DFT results

Within DFT-PBEsol, a (110) film of aluminum antimonide (around 13 angstroms thick, outermost antimony swapped out for nitrogen) is found to have a ⟨d_NN⟩ of 2.332 angstrom, a thickness t measured between outermost atomic centres of 8.972 angstrom and a nearest-neighbor distance between a substituted site and the rest of the film of 1.844 angstrom.
The (010) surface of HfZrO4 (space group P21/m) (5.4 Å film) was studied in DFT-PBEsol, where its ⟨d_NN⟩ equals 2.066 angstrom, its slab thickness between the outermost nuclei equals 4.614 angstrom and its shortest interatomic distance d_min equals 2.013 angstrom.
Within PBE+D3(BJ), a sheet of BiVS2Se2 (space group Pm) (1 layer) is found to have a ⟨d_NN⟩ of 2.458 angstrom, a thickness t measured between outermost atomic centres of 3.108 angstrom, an a of 3.587 angstrom and a unit cell dimension b of 6.776 angstrom.
Within DFT-PBE, the (110) face of Na2LiGaAs2 (space group Cmce, #64) (13.9 Å thick) is found to have a ⟨d_NN⟩ of 2.694 angstrom, a slab thickness between the outermost nuclei of 12.21 angstrom and a shortest interatomic distance d_min of 2.373 angstrom.
The (11-20) face of AgIn (space group P3m1, #156) (8.2 Å thick) was studied in DFT-PBE, where its ⟨d_NN⟩ equals 2.878 angstrom, its slab thickness between the outermost nuclei equals 6.735 angstrom and its shortest interatomic distance d_min equals 2.778 angstrom.
Within DFT-PBEsol, the (010) face of orthorhombic TiNiSi (7.3 Å thick) is found to have a ⟨d_NN⟩ of 2.343 angstrom, a slab thickness between the outermost nuclei of 5.758 angstrom and a shortest interatomic distance d_min of 2.244 angstrom.
A sheet of InGaS2 (space group R3m) (2 layers) was studied in PBE+D3(BJ), where its ⟨d_NN⟩ equals 2.443 angstrom, its thickness t measured between outermost atomic centres equals 12.86 angstrom and its average interlayer distance d equals 7.916 angstrom.
Within DFT-PBE, a (110) film of AgPb (around 13 angstroms thick, outermost silver swapped out for gold) is found to have a ⟨d_NN⟩ of 3.104 angstrom, a thickness t measured between outermost atomic centres of 10.62 angstrom and a nearest-neighbor distance between a substituted site and the rest of the film of 3.033 angstrom.
The (10-10) face of RuNi (space group R-3m, #166) (3.8 Å thick) was studied in DFT-PBE, where its ⟨d_NN⟩ equals 2.474 angstrom, its slab thickness between the outermost nuclei equals 3.023 angstrom and its shortest interatomic distance d_min equals 2.447 angstrom.
Within DFT-PBEsol, the (100) face of γ-Nb4N3 (8.7 Å thick) is found to have a ⟨d_NN⟩ of 2.119 angstrom, a slab thickness between the outermost nuclei of 6.975 angstrom and a shortest interatomic distance d_min of 2.056 angstrom.
The (010) face of TiNiGe2 (space group Pmn2_1, #31) (11.5 Å thick) was studied in DFT-PBEsol, where its ⟨d_NN⟩ equals 2.454 angstrom, its slab thickness between the outermost nuclei equals 10.27 angstrom and its shortest interatomic distance d_min equals 2.386 angstrom.
The (001) surface of Sc2AlAs3 (space group Immm) (5.7 Å film) was studied in DFT-PBE, where its ⟨d_NN⟩ equals 2.663 angstrom, its slab thickness between the outermost nuclei equals 3.894 angstrom and its shortest interatomic distance d_min equals 2.595 angstrom.
The (110) face of FeCo2Pt (space group Pmmm, #47) (8.4 Å thick) was studied in DFT-PBEsol, where its ⟨d_NN⟩ equals 2.455 angstrom, its slab thickness between the outermost nuclei equals 6.358 angstrom and its shortest interatomic distance d_min equals 2.386 angstrom.
Within PBE+D3(BJ), a sheet of TaSnSe4 (space group P2/m) (3 layers) is found to have a ⟨d_NN⟩ of 2.614 angstrom, a thickness t measured between outermost atomic centres of 15.05 angstrom and an average interlayer distance d of 5.942 angstrom.
A (110) film of ScInN2 (roughly 9 Å in thickness, a {100} face of the cubic parent, outermost scandium substituted with aluminum) was studied in DFT-PBEsol, where its ⟨d_NN⟩ equals 2.158 angstrom, its thickness t measured between outermost atomic centres equals 6.947 angstrom and its nearest-neighbor distance between a substituted site and the rest of the film equals 1.937 angstrom.
The (001) face of fcc indium (9.5 Å thick) was studied in DFT-PBE, where its ⟨d_NN⟩ equals 3.364 angstrom, its slab thickness between the outermost nuclei equals 7.193 angstrom and its shortest interatomic distance d_min equals 3.341 angstrom.
The (010) face of CdHg2Zn2Te5 (space group Imm2, #44) (8.9 Å thick) was studied in DFT (r2SCAN), where its ⟨d_NN⟩ equals 2.696 angstrom, its slab thickness between the outermost nuclei equals 7.604 angstrom and its shortest interatomic distance d_min equals 2.595 angstrom.
A sheet of SnPb3TeSSe2 was studied in DFT-PBE, where its ⟨d_NN⟩ equals 2.816 angstrom, its thickness t measured between outermost atomic centres equals 3.199 angstrom, its a equals 4.403 angstrom, its unit cell dimension b equals 8.831 angstrom, its average distance from S to its 3 nearest neighbors equals 2.808 angstrom and its average distance from Te to its 3 nearest neighbors equals 3.140 angstrom.
Within DFT-PBE, the (100) face of FeCoPd (space group I4mm, #107) (5.8 Å thick) is found to have a ⟨d_NN⟩ of 2.445 angstrom, a slab thickness between the outermost nuclei of 4.149 angstrom and a shortest interatomic distance d_min of 2.341 angstrom.
Within DFT (LDA), the (001) face of aluminum (10.0 Å thick) is found to have a ⟨d_NN⟩ of 2.817 angstrom, a slab thickness between the outermost nuclei of 8.127 angstrom and a shortest interatomic distance d_min of 2.817 angstrom.
Within DFT-PBEsol, the (110) face of Ti5Te2Se2 (space group C2/m, #12) (6.7 Å thick) is found to have a ⟨d_NN⟩ of 2.528 angstrom, a slab thickness between the outermost nuclei of 4.973 angstrom and a shortest interatomic distance d_min of 2.418 angstrom.
The (010) face of GaAl2As2P (space group Cm, #8) (6.0 Å thick) was studied in DFT-PBE, where its ⟨d_NN⟩ equals 2.402 angstrom, its slab thickness between the outermost nuclei equals 4.527 angstrom and its shortest interatomic distance d_min equals 2.341 angstrom.
The (010) surface of GeSiO4 (space group Pc) (10.2 Å film) was studied in DFT-PBEsol, where its ⟨d_NN⟩ equals 1.650 angstrom, its slab thickness between the outermost nuclei equals 6.900 angstrom and its shortest interatomic distance d_min equals 1.605 angstrom.
The (110) face of cobalt (space group Fm-3m, #225) (7.3 Å thick) was studied in DFT-PBE (remark: doubtful), where its ⟨d_NN⟩ equals 2.340 angstrom, its slab thickness between the outermost nuclei equals 5.873 angstrom and its shortest interatomic distance d_min equals 2.320 angstrom.